First-principles data

Compound & Space group & Method & States at the Fermi level [per eV per atom] \\
\hline
YSbS & P4/nmm & DFT (r2SCAN) & 0.074 \\